Computed values

| formula | symmetry | theory | remark | bulk modulus B0 [GPa] |
|---|---|---|---|---|
| orthorhombic CuAg | Pmmn | DFT-PBEsol | - | 136 |
| tetragonal ScNbMn2 | P4/mmm | DFT-PBEsol | - | 150 |
| HfCuGa | P-6m2 | hybrid DFT (HSE06) | - | 131 |
| Cs2K2OI2 | I4/mmm | SevenNet-l3i5 (machine-learned potential) | - | 11 |
| tetragonal Sr2HfS4 | I4/mmm | DFT-PBEsol | - | 66 |
| tetragonal TiV2 | I4/mmm | hybrid DFT (HSE06) | - | 162 |
| Nb6Mo2WPt3 | Immm | PET-OMat-S (machine-learned potential) | - | 208 |
| tetragonal V5Al | P4/mmm | DFT-PBEsol | - | 175 |
| monoclinic ordered In0.75Ga0.25Te0.25Se0.75 | Pm | PET-MAD-S 1.6 (machine-learned potential) | - | 26 |
| cubic WZn7 | Fm-3m | DFT-PBEsol | - | 126 |
| MoTa2NbC4 | P4/mmm | DFT-PBEsol | - | 341 |
| rhombohedral RbKBaSnI6 | R3 | MACE-MPA-0 (machine-learned potential) | - | 15 |
| cubic In4Cu4BiSb3 | P-43m | DFT-PBEsol | - | 73 |
| orthorhombic InGa2NAs2 | Imm2 | hybrid DFT (HSE06) | - | 88 |
| Na2YBiTe3Se | Pm | PET-MAD-S 1.6 (machine-learned potential) | - | 30 |
| NiCuAl | Imma | EAM (force field) | doubtful: it relaxed to a cell whose proportions differ from the given one's by over 8% | 86 |
| BaAg2Si2 | I4/mmm | PET-OMAD-S (machine-learned potential) | - | 72 |
| monoclinic HfTh2O3I6 | Cm | MACE-MPA-0+D3(BJ) (machine-learned potential) | - | 37 |
| hexagonal LaGaAl | P6_3/mmc | optPBE-vdW | - | 64 |
| monoclinic Cu2CdSiSe2Te2 | C2 | MACE-MPA-0 (machine-learned potential) | - | 49 |
| monoclinic Ga2Se2S | Cm | DFT-PBEsol | - | 22 |
| trigonal VCrC | P3m1 | DFT-PBEsol | - | 250 |
| tetragonal NbPdAl | I4mm | SevenNet-l3i5 (machine-learned potential) | - | 169 |
| rhombohedral ordered Mg0.4Cd0.4Zn0.2Te | R3m | DFT-PBEsol | - | 40 |
| Ba3PtN | Pm-3m | PET-OMAD-S (machine-learned potential) | - | 37 |
| monoclinic ordered Ga0.25Al0.5In0.25As0.5P0.25Sb0.25 | Pm | PET-OMat-S (machine-learned potential) | - | 56 |
| Ag2HgGeS4 | I-4 | MACE-MPA-0 (machine-learned potential) | - | 50 |
| hexagonal TaRuAl | P-62m | SevenNet-0 (machine-learned potential) | - | 185 |
| orthorhombic NbAu | Cmme | DFT (LDA) | - | 199 |
| hexagonal ScGa3O6 | P-6m2 | DFT-PBEsol | - | 184 |
| Ta2Ru2CN | Pm | PET-OMat-S (machine-learned potential) | - | 216 |
| trigonal Cd4Hg2SSe5 | P3m1 | DFT-PBEsol | - | 53 |